First-principles data

Within RPBE//rev-vdW-DF2, CH3OH(a) → CH3(a) + OH(a) on iodine-precovered molybdenum (321) at 6.3 I nm⁻² (1.11 nm² surface supercell) (remark: not checked against measurements) is found to have a reaction energy for separately adsorbed reactants and products of -1.08 eV.
the H2F3⁻-induced splitting of the Si–N bond of the water-solvated silicon nitride cluster Si(NHSiH3)2(NH2)-NH2 (plus 3 explicit H2O, etchant conc. 1 M, proceeding associatively on a path other than the lowest found) was studied in LC-ωPBE-D3(BJ)/SMD//B3LYP-D4 (remark: this method missed its lab check; ωB97M-V's Si-N barriers are far below those from measured etch rates), where its maximum Gibbs energy rise from the reactants or any minimum to a later transition state at 25 °C equals 39.7 kJ mol⁻¹.
Within r²SCAN+rVV10, H/Ru(10-10) with 13.1 H atoms nm⁻² adsorbed on the originally clean surface (surface unit cell of 0.92 nm²) (remark: r2SCAN+rVV10's magnetism here may be an artefact) is found to have an initial mean Bader charge of surface Ru later bonded to 1 added H of -0.03 e, a mean QTAIM (Bader) atomic charge of surface Ru in the modified surface, 1 added H attached of 0.11 e, an initial mean bond distance to back-bonded Ru neighbours, intact bonds, for surface Ru that takes up 1 added H of 2.642 angstrom and a mean Ru–Ru back-bond length after modification, intact back bonds of surface Ru bonded to 1 added H of 2.646 angstrom.
Within PBEsol on HSE06 geometries, the (Sr_{Hf} + v_{O}) complex in HfZrO4 (Pc, monoclinic) (polar orthorhombic phase, Hf and Zr in alternate (001) planes, charge +1, spin 1/2, on the O site with 2 Hf and 1 Zr at a mean 2.11 Å, about C1 symmetry, nucleus: O with 1 Hf at 2.11 Å, 2 Zr at 2.17 to 2.18 Å and 1 Sr at 2.72 Å, 2.67 Å from the atom with the most spin) (remark: this charge is never the stable one) is found to have a ¹⁷O isotropic hyperfine coupling constant of -4.93 MHz, an anisotropic ¹⁷O hyperfine coupling constant b (A∥ = a + 2b) of -4.66 MHz and a net spin within the atom's Voronoi cell of 0.028 electrons.
a zero-bias MIM junction of FE Hf0.5Zr0.5O2(001) (Pca2_1) with Mo(110) on both sides (8 cation planes thick, ordered alloy, bcc Mo strained to fit the film, abrupt single-domain model, polarization counted from cubic fluorite, with Mo in place of all the outermost cations and 1 O added for each outermost cation at its top interface, polarized toward the top interface) was studied in RPBE on r²SCAN+rVV10 geometries (remark: not checked against measurements), where its normal component of the electric field within the film (negative if directed against the polarisation) equals 3.6 MV/cm.
Within DD-PBE0 on HSE06 geometries, the point defect Fe_{Al} in wurtzite AlN (P63mc, hexagonal) (charge +1, spin 2, about C3v symmetry, nucleus: Al with 4 N at 1.87 to 1.95 Å, 3.12 Å from the atom with the most spin, mean of 3 alike) (remark: the isotropic part lacks core polarization) is found to have a ²⁷Al Fermi contact coupling A_iso of 4.93 MHz and a ²⁷Al dipolar hyperfine coupling b (A∥ = a_iso + 2b) of 0.74 MHz.
Within TASK, a missing As atom with added H near the Al2O3-on-As-terminated-GaAs(001) interface (0.7 Å inside the GaAs from interface 1, where its top As-terminated (001) surface meets Al2O3) (remark: one site in one model; its depth differs with its charge; the same calculation in HSE06 missed its lab check) is found to have an energy of the 0/-1 transition level relative to the valence-band edge of GaAs of 0.47 eV.
P42/nmc tetragonal Hf0.5Zr0.5O2, Ho on 12.5% of cation sites, compensating O vacancies on 3.12% of O sites (relaxed lattice parameters and positions (zero stress), one Hf14Zr14Ho4O62 SQS, no configurational averaging) was studied in r²SCAN+rVV10 (remark: this method missed its lab check), where its relative energy with respect to the ferroelectric Pca2_1 phase equals -15.6 meV per formula unit.
YCoSi2 (Cmcm, orthorhombic) was studied in DFT (PBEsol) (remark: not checked against measurements), where its G/A (ballistic) across (111) equals 0.705 ×10¹⁵ S/m² and its orientation-averaged ballistic conductance per unit area equals 0.605 ×10¹⁵ S/m².
Within r²SCAN+rVV10, a cell of 16 TiO2 units in the α-PbO2 structure with 1 Ti exchanged for In and 1 O for Cl (lowest in energy of the arrangements tried, cell shape and volume relaxed, space group P1) (remark: not checked against measurements; the α-PbO2-type cell's phonons weren't tested) is found to have an average distance from Ti to its bonded neighbors of 1.934 angstrom, an effective number of nearest neighbors around Ti of 5.2, an average distance from In to its bonded neighbors of 2.145 angstrom and an effective number of nearest neighbors around In of 5.9.
Within r²SCAN+rVV10, a shorted capacitor of polar (Pca21) Hf0.5Zr0.5O2 (001) between Ta-ended TaN(111) electrodes (8 cation planes thick, ordered alloy, rock-salt TaN strained to fit the film, abrupt single-domain model, polarization counted from cubic fluorite, with 1 O added for each outermost cation at its top interface, polarized toward the top interface) (remark: not checked against measurements; an electrode reconstructed) is found to have a Pz(mid-film structure) − Pz(cubic fluorite) at zero field of 50.6 μC/cm2, an electric displacement at the centre of the film of 49.7 μC/cm2 and an out-of-plane strain εzz in the middle of the film (vs. bulk at the same in-plane lattice constants) of 0.0 %.
The point defect Pt_{Ga} in hexagonal GaN (charge -1, spin 1, about C3v symmetry, nucleus: Pt with 4 N at 2.09 to 2.18 Å, part of the defect and with the most spin) was studied in PBEsol on HSE06 geometries, where its net spin within the atom's Voronoi cell equals 1.018 electrons.
Within DFT (r2SCAN), a Zn atom (bonded to 4 O; 2.92 Å from the defect) at an O vacancy (charge +2; the missing O was bonded to 1 In and 2 Ga; nearest metals Ga at 2.4 Å, In at 2.5 Å, Ga at 2.5 Å, Zn at 2.9 Å and Zn at 3.3 Å) in a-In–Ga–Zn–O with cation ratio In:Ga:Zn = 1:3:2 (remark: such values missed their lab check; a learned potential made the glass) is found to have a ⁶⁷Zn quadrupolar coupling constant C_Q of 10.2 MHz and an EFG asymmetry parameter η of 0.65.
Within HSE06 ΔSCF on r²SCAN geometries, a Ga atom (with a share of the trapped electrons; neighbours O at 1.85 and 1.87 Å; H at 1.68 Å; nearest metal In at 2.62 Å; 1.59 Å from the defect) at an O vacancy with one H 2.7 Å away (charge -1; as H on metal; the missing O was bonded to 1 In, 1 Ga and 1 Zn; the metals nearest to the vacant site are In at 1.3 Å, Ga at 1.6 Å, Zn at 2.7 Å, In at 3.1 Å and Ga at 3.4 Å) in melt-quenched amorphous InGaZnO4 (quench rate 270 K/ps) (remark: not checked against measurements; a learned potential made the glass; metals trap two of the electrons, and in HSE06 such forms are almost never as stable as charge +1; without the cell's charged background, about 0.2 eV higher per unit of positive charge) is found to have a Ga 2p chemical shift in binding energy, referenced to the average of all Ga sites in the defect-free film of -0.26 eV.
The reaction Hf-O + HCl → Hf-Cl + H-O of one molecule with one Hf-O bond in Hf2Si2O5N2 in non-crystalline form (min. found across such bonds) was studied in r²SCAN+rVV10 (remark: this method missed its lab check on reaction energies; a learned potential made the glass; the search is unsure in glasses with a metal; the attacked bond doesn't fully break), where its energy of the product minus that of the free molecule plus the empty glass equals -1.92 eV.
Within LAK on r²SCAN geometries, an O atom (bonded to 2 In and 2 Zn; 3.14 Å from the defect) at an O vacancy holding one H (charge -1; as H on metal; the missing O was bonded to 1 In and 3 Zn; nearest metals In at 1.5 Å, Zn at 1.8 Å, Zn at 1.9 Å, Zn at 2.2 Å and In at 3.3 Å) in amorphous indium zinc oxide with an atomic In:Zn ratio of 1:3 (remark: such values missed their lab check; a learned potential made the glass; it may ionize in a larger cell; metals trap two of the electrons, and in HSE06 such forms are almost never as stable as charge +1) is found to have a C_Q (e²qQ/h) of ¹⁷O of 1.52 MHz.
Within LDA + Kubo-Greenwood on PBEsol geometries, structurally amorphous Ni30Al45C25 (quenched from the liquid, stationary atoms) (remark: the same calculation in r2SCAN missed its lab check on glasses; some light atoms bonded to each other; not fully relaxed; a learned potential made the glass) is found to have an electrical resistivity in the T → 0 limit of 235 micro-ohm cm.
a V_O carrying 2 extra H atoms near the HfO2/Si(001) heterointerface (2.7 Å deep in a-HfO2 from interface 1 (top (001) surface of Si)) was studied in hybrid DFT (HSE06) (remark: one site in one model; a nearby site is lower; a lower state of another sort isn't counted; a lower structure may be missing; the passivant doesn't stay bonded at the defect; not checked against measurements), where its binding energy (positive if bound) relative to 2 separate atoms of interstitial H 6.9 Å into the amorphous HfO2 (Fermi level at the VBM of Si) equals -1.05 eV.
Within r²SCAN+rVV10, the reaction Sb(CH3)3(g) → Sb(CH3)2* + CH3* (dissociative adsorption; Sb(CH3)2 goes to the P atom and CH3 to the Ga atom) at two bonded surface atoms (bare Ga and bare P) on adsorbate-free GaP(110) (1.25 nm² surface cell) (remark: so low a frequency is only rough) is found to have a lower limit on νi of the TS imaginary mode of 169 cm-1.
a single Zn atom adsorbed on Pd(111) was studied in RPBE (remark: the same calculation in r2SCAN+rVV10 missed its lab check on metal adatoms; the slab's magnetism may be an artefact), where its energy change on adsorbing an isolated atom on the surface (negative if bound) equals -1.410 eV.
the gas-phase reaction MoO2Cl2 + CH3CH2OH → MoO2(CH3CH2O)Cl + HCl was studied in PBE0-D3(BJ)//ωB97X-D3(BJ) (remark: the same calculation in ωB97M-V missed its lab check on transition metals' reaction enthalpies), where its ΔH of reaction at 298 K equals 2.0 kJ mol⁻¹.
Within hybrid DFT (HSE06), missing O atom near the interface of an Al2SiO5 film on GaN(0001) (depth 1.1 Å in a-Al2SiO5 from interface 2 (N-face GaN (000-1) against Al2SiO5), site coordinated by 2 Al and 1 Si) (remark: one site in one model; a lower structure may be missing; this method missed its lab check; includes rebonding) is found to have a mass-weighted structural difference between the equilibrium geometries in charge states +2 and 0 of 9.2 amu^½ Å.
Within r²SCAN+rVV10, an O vacancy near the interface of amorphous Al2O3 on monolayer MoS2 (6.3 Å into the amorphous Al2O3 from interface 2, at a site bonded to 3 Al, Fermi level at the VBM of monolayer MoS2, against O2 molecules) (remark: one site in one model; includes a wider rearrangement of the stack; not converged with the cell's size; a lower structure may be missing; not checked against measurements) is found to have a defect formation energy E_f for q = +2 of -0.13 eV.
Dissolved Ru in TiSi2 (Cmcm) (rich limits set by the pure elements or spontaneous vacancies, ignoring other compounds) was studied in DFT (r2SCAN) (remark: this method missed its lab check; this route is in doubt), where its equilibrium activation energy Q for diffusion via Ti vacancies in the Ti-rich limit, measured from its lowest-energy site equals 9.41 eV and its equilibrium Ea for Ti-vacancy-assisted diffusion from the ground-state site, Si-rich equals 5.89 eV.